Simulation summary

According to PBE, orthorhombic Na2Au2TeSe(010) surface (Amm2, No. 38) (7.0 Å thick film) has an average nearest-neighbor distance of 2.685 Å, a slab thickness d between the centres of the outermost atoms of 5.318 Å and a smallest interatomic separation of 2.470 Å.
At the LDA level, a film, in (001) orientation, of TiAl2 (~12 Å thick, outermost Al replaced by Ge) shows an average nearest-neighbor distance of 2.697 Å, a thickness between the outermost atoms of 10.19 Å and a nearest-neighbour separation between a substitutional atom and the host film of 2.766 Å.
According to PBEsol, TiNiSi-type MnCoSi(010) surface (5.4 Å thick film) has an average nearest-neighbor distance of 2.301 Å, a slab thickness d between the centres of the outermost atoms of 3.839 Å and a smallest interatomic separation of 2.205 Å.
At the PBE+D3(BJ) level, a two-dimensional structure of monoclinic BiNbS2Se2 (Pm, No. 6) (number of layers: 2) shows an average nearest-neighbor distance of 2.523 Å, a thickness between the outermost atoms of 8.931 Å and an average layer spacing d_avg of 5.751 Å.
At the PBEsol level, the (11-20) surface of wurtzite CuCl (P63mc) (7.4 Å film) shows an average nearest-neighbor distance of 2.235 Å, a slab thickness d between the centres of the outermost atoms of 5.538 Å and a smallest interatomic separation of 2.224 Å.
At the r²SCAN+D3(BJ) level, a two-dimensional structure of monoclinic ordered GaSe0.25S0.75 (Cm, No. 8) (number of layers: 3) shows an average nearest-neighbor distance of 2.347 Å, a thickness between the outermost atoms of 20.35 Å and an average layer spacing d_avg of 7.817 Å.
According to PBEsol, monoclinic InSc2BN4(010) surface (Cm, No. 8) (3.4 Å thick film) has an average nearest-neighbor distance of 1.742 Å, a slab thickness d between the centres of the outermost atoms of 3.267 Å and a smallest interatomic separation of 1.461 Å.
According to PBEsol, rhombohedral Al2AsBi(11-20) surface (R3m, No. 160) (4.2 Å thick film) has an average nearest-neighbor distance of 2.491 Å, a slab thickness d between the centres of the outermost atoms of 3.119 Å and a smallest interatomic separation of 2.410 Å.
At the PBE level, monoclinic Au2Ni3Sn2(001) surface (C2/m, No. 12) (5.0 Å thick film) shows an average nearest-neighbor distance of 2.563 Å, a slab thickness d between the centres of the outermost atoms of 3.439 Å and a smallest interatomic separation of 2.563 Å.
According to r²SCAN, orthorhombic AlGa2N3(100) surface (Imm2, No. 44) (6.3 Å thick film) has an average nearest-neighbor distance of 1.848 Å, a slab thickness d between the centres of the outermost atoms of 4.770 Å and a smallest interatomic separation of 1.786 Å.
At the PBEsol level, tetragonal LiMnAs(100) surface (P4/nmm, No. 129) (5.7 Å thick film) (remark: not the ground state) shows an average nearest-neighbor distance of 2.407 Å, a slab thickness d between the centres of the outermost atoms of 4.322 Å and a smallest interatomic separation of 2.300 Å.
At the PBE level, monoclinic CoFe(010) surface (P2_1/m, No. 11) (8.0 Å thick film) shows an average nearest-neighbor distance of 2.397 Å, a slab thickness d between the centres of the outermost atoms of 6.015 Å and a smallest interatomic separation of 2.373 Å.
At the PBEsol level, monoclinic ordered Ge0.5Si0.5O2(001) surface (P2_1, No. 4) (7.0 Å thick film) shows an average nearest-neighbor distance of 1.642 Å, a slab thickness d between the centres of the outermost atoms of 6.512 Å and a smallest interatomic separation of 1.632 Å.
At the r²SCAN level, monoclinic Co3Ni2Si10(100) surface (C2/m, No. 12) (10.9 Å thick film) shows an average nearest-neighbor distance of 2.271 Å, a slab thickness d between the centres of the outermost atoms of 9.627 Å and a smallest interatomic separation of 2.227 Å.
According to PBE+D3(BJ), a two-dimensional structure of rhombohedral CdHfCl6 (R3, No. 146) (number of layers: 2) has an average nearest-neighbor distance of 2.490 Å, a thickness between the outermost atoms of 8.829 Å and an average layer spacing d_avg of 5.933 Å.
At the PBEsol level, a (10-10) film of MoC (about 8 Å thick, with P for the outermost C) shows an average nearest-neighbor distance of 2.170 Å, a thickness between the outermost atoms of 7.617 Å and a nearest-neighbour separation between a substitutional atom and the host film of 2.478 Å.
According to PBEsol, the (11-20) surface of SnGeTe2 (R3m) (10.7 Å film) has an average nearest-neighbor distance of 2.811 Å, a slab thickness d between the centres of the outermost atoms of 8.762 Å and a smallest interatomic separation of 2.642 Å.
According to PBEsol, hexagonal TiPdGe(10-10) surface (P-62m, No. 189) (15.1 Å thick film) has an average nearest-neighbor distance of 2.538 Å, a slab thickness d between the centres of the outermost atoms of 13.87 Å and a smallest interatomic separation of 2.416 Å.
According to PBE, cubic Nb(110) surface (Im-3m, No. 229) (14.0 Å thick film) has an average nearest-neighbor distance of 2.803 Å, a slab thickness d between the centres of the outermost atoms of 11.49 Å and a smallest interatomic separation of 2.780 Å.
According to PBE, the (110) surface of rock-salt BaTe (Fm-3m) (7.5 Å film) has an average nearest-neighbor distance of 3.478 Å, a slab thickness d between the centres of the outermost atoms of 4.975 Å and a smallest interatomic separation of 3.430 Å.
At the PBE+D3(BJ) level, a two-dimensional structure of monoclinic Ta3VSe8 (C2/m, No. 12) (layer number N = 1) shows an average nearest-neighbor distance of 2.541 Å, a thickness between the outermost atoms of 3.436 Å, an a-axis lattice constant of 3.427 Å and a lattice constant b of 11.82 Å.
At the PBEsol level, hexagonal NbMoAs2(11-20) surface (P-6m2, No. 187) (9.5 Å thick film) shows an average nearest-neighbor distance of 2.520 Å, a slab thickness d between the centres of the outermost atoms of 8.734 Å and a smallest interatomic separation of 2.390 Å.
At the PBE level, hexagonal NbC(10-10) surface (P6_3/mmc, No. 194) (5.4 Å thick film) shows an average nearest-neighbor distance of 2.149 Å, a slab thickness d between the centres of the outermost atoms of 3.850 Å and a smallest interatomic separation of 2.134 Å.
At the PBE level, trigonal ordered Hg0.5Zn0.5Te(11-20) surface (P3m1, No. 156) (6.8 Å thick film) shows an average nearest-neighbor distance of 2.681 Å, a slab thickness d between the centres of the outermost atoms of 5.048 Å and a smallest interatomic separation of 2.613 Å.